First-principles data

compound  system  method  remark  result
La-substituted polar orthorhombic ZrO2 with La on 6.25% of cation sites, having compensating vacancies on 1.56% and uncompensated vacancies on 3.12% of its O sites  stress-free, one quasi-random Zr30La2O61 cell  HSE06  not checked against measurements  direction-averaged clamped-strain static permittivity 26.2; one third of the trace of the optical dielectric tensor 5.17; clamped static relative permittivity along a (long axis) 21.7; clamped static relative permittivity along b 27.1; static dielectric constant parallel to the polarization axis c at constant strain 29.7
ZrO2:Mn (3.12 cat%) in the monoclinic P21/c phase with compensating V_O on 1.56% of sites  stress-free, one quasi-random Zr31MnO63 cell  LDA  -  direction-averaged clamped-strain static permittivity 19.3; smallest principal static relative permittivity, strain-clamped 16.1; intermediate principal component of the static permittivity tensor (clamped) 20.1; largest eigenvalue of the static dielectric tensor at fixed strain 21.6
Al/Cl co-substituted anatase TiO2 with 1 Al on the Ti sublattice and 1 Cl on the O sublattice per 16 f.u.  lowest arrangement found, stress-free, space group P1, the ideal anatase cell's axes a ≤ b, single domain at 0 K and fixed strain  r²SCAN+rVV10 with PBEsol's Born charges and ε∞  this method missed its lab check; the cell is polar, so this may be a frozen ferroelectric's response  average static dielectric constant 56.5; static dielectric constant along a 48.6; static εr along b 91.9; total (ionic + electronic) dielectric constant in the c direction 29.0
tetragonal (P42/nmc) ZrO2 with Ge on 12.5% of the cation sites, with the dopants filling adjacent cation planes in turn, normal to the polar phase's c axis  stress-free, Zr28Ge4O64 cell  HSE06  the same calculation in r2SCAN+rVV10 missed its lab check; the tetragonal cell is distorted, and is tetragonal only on average  direction-averaged clamped-strain static permittivity 35.1; smallest principal static relative permittivity, strain-clamped 18.8; intermediate principal component of the static permittivity tensor (clamped) 39.9; largest eigenvalue of the static dielectric tensor at fixed strain 46.7
polar orthorhombic (Pca21) HfO2 with Ba on 3.12% of the cation sites and compensating vacancies on 1.56% of the O sites  stress-free, one quasi-random Hf31BaO63 cell  PBEsol  -  direction-averaged clamped-strain static permittivity 22.6; clamped static relative permittivity along a (long axis) 20.5; clamped static relative permittivity along b 24.2; static dielectric constant parallel to the polarization axis c at constant strain 23.2
perovskite SrTiO3 with 3 Sr replaced by Ba in a supercell of 4 formula units  lowest arrangement found, (111) film at 0% biaxial strain, space group Pm, pseudocubic axes a ≤ b ≤ c, single domain at 0 K and fixed strain  LDA  the same calculation in r2SCAN+rVV10 missed its lab check; for one orientation of the dopants; the cell is polar, so this may be a frozen ferroelectric's response; omits the quantum motion that keeps real SrTiO3 non-polar  average static dielectric constant 136; static relative permittivity along the film normal 157; static dielectric constant along a 166; static εr along b 121; total (ionic + electronic) dielectric constant in the c direction 121
aluminum-doped tetragonal HfO2 (space group P42/nmc) with Al on 18.8% of its cation sites and compensating vacancies on 4.69% of its O sites  stress-free, one quasi-random Hf26Al6O61 cell  LDA  the same calculation in r2SCAN+rVV10 missed its lab check; the tetragonal cell is distorted, and is tetragonal only on average  direction-averaged clamped-strain static permittivity 24.1; smallest principal static relative permittivity, strain-clamped 18.8; intermediate principal component of the static permittivity tensor (clamped) 23.9; largest eigenvalue of the static dielectric tensor at fixed strain 29.7
polar orthorhombic (Pca21) Hf0.5Zr0.5O2 with Ca on 3.12% of the cation sites and compensating vacancies on 1.56% of the O sites  (111) film at 0% biaxial strain, one quasi-random Zr16Hf15CaO63 cell  PBEsol  not checked against measurements  direction-averaged clamped-strain static permittivity 24.4; static relative permittivity εr along the film normal at constant strain 24.7; one third of the trace of the optical dielectric tensor 5.26; clamped static relative permittivity along a (long axis) 21.2; clamped static relative permittivity along b 26.2; static dielectric constant parallel to the polarization axis c at constant strain 25.6
Hf0.5Zr0.5O2:Sr (3.12 cat%) in the monoclinic P21/c phase with compensating V_O on 1.56% of sites  clamped to the polar phase's (001) plane at +3% biaxial strain, in its own lowest orientation, one quasi-random Zr16Hf15SrO63 cell  LDA  not checked against measurements  direction-averaged clamped-strain static permittivity 18.9; static out-of-plane κ at fixed strain, long and twofold axes in the film plane 20.7; one third of the trace of the optical dielectric tensor 5.06; smallest principal static relative permittivity, strain-clamped 16.1; intermediate principal component of the static permittivity tensor (clamped) 19.7; largest eigenvalue of the static dielectric tensor at fixed strain 20.8
C-doped m-Hf0.5Zr0.5O2 (P21/c), 3.12 cat% C  stress-free, one quasi-random Zr16Hf15CO64 cell  r²SCAN+rVV10  -  direction-averaged clamped-strain static permittivity 17.8; smallest principal static relative permittivity, strain-clamped 15.1; intermediate principal component of the static permittivity tensor (clamped) 18.6; largest eigenvalue of the static dielectric tensor at fixed strain 19.6
ZrO2:Ba (3.12 cat%) in the monoclinic P21/c phase with compensating V_O on 1.56% of sites  clamped to the polar phase's (001) plane at -1% biaxial strain, in its own lowest orientation, one quasi-random Zr31BaO63 cell  r2SCAN  not checked against measurements  direction-averaged clamped-strain static permittivity 20.0; zero-frequency out-of-plane permittivity, strain-clamped, with the long axis along the film normal and an in-plane twofold axis 17.1; one third of the trace of the optical dielectric tensor 4.86; smallest principal static relative permittivity, strain-clamped 16.7; intermediate principal component of the static permittivity tensor (clamped) 21.6; largest eigenvalue of the static dielectric tensor at fixed strain 21.7
t-phase ZrO2 (space group P42/nmc) with 6.25 cation% Lu and 6.25 cation% Nb  stress-free, one quasi-random Zr28Lu2Nb2O64 cell  r²SCAN+rVV10  this method missed its lab check  direction-averaged clamped-strain static permittivity 45.3; smallest principal static relative permittivity, strain-clamped 19.7; intermediate principal component of the static permittivity tensor (clamped) 55.0; largest eigenvalue of the static dielectric tensor at fixed strain 61.0
lead-doped tetragonal HfO2 (space group P42/nmc) with Pb on 6.25% of its cation sites and compensating vacancies on 3.12% of its O sites  stress-free, one quasi-random Hf30Pb2O62 cell  LDA  the same calculation in r2SCAN+rVV10 missed its lab check; the tetragonal cell is distorted, and is tetragonal only on average  direction-averaged clamped-strain static permittivity 27.3; smallest principal static relative permittivity, strain-clamped 24.5; intermediate principal component of the static permittivity tensor (clamped) 26.4; largest eigenvalue of the static dielectric tensor at fixed strain 31.1
ZrO2 (polar orthorhombic, Pca2_1) co-doped with La on 6.25% and Al on 6.25% of cation sites, with charge-compensating vacancies on 3.12% of the O sublattice  stress-free, one quasi-random Zr28La2Al2O62 cell  PBEsol  the polar phase is strongly distorted; linear only in small fields  direction-averaged clamped-strain static permittivity 35.6; clamped static relative permittivity along a (long axis) 23.3; clamped static relative permittivity along b 32.5; static dielectric constant parallel to the polarization axis c at constant strain 50.9
Si-doped m-HfO2 (P21/c), 9.38 cat% Si  stress-free, one quasi-random Hf29Si3O64 cell  r2SCAN  the monoclinic phase is strongly distorted  direction-averaged clamped-strain static permittivity 18.8; smallest principal static relative permittivity, strain-clamped 15.3; intermediate principal component of the static permittivity tensor (clamped) 18.5; largest eigenvalue of the static dielectric tensor at fixed strain 22.6
tetragonal (P42/nmc) HfO2 with Yb on 6.25% of the cation sites and compensating vacancies on 1.56% of the O sites  stress-free, one quasi-random Hf30Yb2O63 cell  PBEsol  the same calculation in r2SCAN+rVV10 missed its lab check; functionals disagree widely  direction-averaged clamped-strain static permittivity 59.3; smallest principal static relative permittivity, strain-clamped 20.9; intermediate principal component of the static permittivity tensor (clamped) 75.8; largest eigenvalue of the static dielectric tensor at fixed strain 81.1
perovskite-phase KNbO3  (001) film at +1% biaxial strain, space group Amm2, pseudocubic axes a ≤ b, single domain at 0 K and fixed strain  LDA  the same calculation in r2SCAN+rVV10 missed its lab check; functionals disagree over twofold along one direction; the cell is polar, so this may be a frozen ferroelectric's response  average static dielectric constant 90.2; static relative permittivity along the film normal 198; static dielectric constant along a 36.6; static εr along b 36.6; total (ionic + electronic) dielectric constant in the c direction 198
polar orthorhombic (Pca21) HfO2 with C on 3.12% of the cation sites  stress-free, one quasi-random Hf31CO64 cell  HSE06  -  direction-averaged clamped-strain static permittivity 20.2; clamped static relative permittivity along a (long axis) 18.1; clamped static relative permittivity along b 20.8; static dielectric constant parallel to the polarization axis c at constant strain 21.6
(In, Ta) co-doped monoclinic ZrO2 (P21/c) with 3.12% In and 3.12% Ta on the cation sites  stress-free, one quasi-random Zr30InTaO64 cell  LDA  -  direction-averaged clamped-strain static permittivity 19.7; smallest principal static relative permittivity, strain-clamped 16.0; intermediate principal component of the static permittivity tensor (clamped) 20.5; largest eigenvalue of the static dielectric tensor at fixed strain 22.4
Hf0.5Zr0.5O2, tetragonal, S.G. P42/nmc, 12.5% of cation sites occupied by Ce  clamped to the polar phase's (111) plane at 0% biaxial strain, in its own lowest orientation, one quasi-random Hf14Zr14Ce4O64 cell  r2SCAN  the same calculation in r2SCAN+rVV10 missed its lab check; the tetragonal cell is distorted, and is tetragonal only on average  direction-averaged clamped-strain static permittivity 40.2; static κ normal to the film at fixed strain, fourfold axis about 55° off the film normal 39.6; smallest principal static relative permittivity, strain-clamped 22.4; intermediate principal component of the static permittivity tensor (clamped) 48.7; largest eigenvalue of the static dielectric tensor at fixed strain 49.4
tetragonal (P42/nmc) ZrO2 with Mg on 3.12% of the cation sites and compensating vacancies on 1.56% of the O sites  clamped to the polar phase's (111) plane at -1% biaxial strain, in its own lowest orientation, one quasi-random Zr31MgO63 cell  LDA  the same calculation in r2SCAN+rVV10 missed its lab check  direction-averaged clamped-strain static permittivity 39.3; static κ normal to the film at fixed strain, fourfold axis about 55° off the film normal 44.6; smallest principal static relative permittivity, strain-clamped 21.1; intermediate principal component of the static permittivity tensor (clamped) 40.4; largest eigenvalue of the static dielectric tensor at fixed strain 56.5
Ce-doped monoclinic (P21/c) ZrO2 with 6.25% of the cation sites substituted, the dopants filling adjacent cation planes in turn, normal to the polar phase's c axis  stress-free, Zr30Ce2O64 cell  r2SCAN  -  direction-averaged clamped-strain static permittivity 20.9; smallest principal static relative permittivity, strain-clamped 17.5; intermediate principal component of the static permittivity tensor (clamped) 21.8; largest eigenvalue of the static dielectric tensor at fixed strain 23.5
rutile-phase TiO2 containing 1 La in place of Ti and 1 Cl in place of O per 8 formula units  lowest arrangement found, stress-free, space group Imm2, the ideal rutile cell's axes a ≤ b, single domain at 0 K and fixed strain  r²SCAN+rVV10 with PBEsol's Born charges and ε∞  this method missed its lab check; the cell is polar, so this may be a frozen ferroelectric's response; undoped rutile TiO2 comes out much too soft  average static dielectric constant 46.5; static dielectric constant along a 51.2; static εr along b 51.2; total (ionic + electronic) dielectric constant in the c direction 37.3
Ruddlesden-Popper phase Sr5Ti4O13  (001) film at -1% biaxial strain, space group Ccce, the ideal Ruddlesden-Popper cell's axes a ≤ b, single domain at 0 K and fixed strain  PBEsol  the same calculation in r2SCAN+rVV10 missed its lab check  average static dielectric constant 159; static relative permittivity along the film normal 61.9; static dielectric constant along a 208; static εr along b 208; total (ionic + electronic) dielectric constant in the c direction 61.9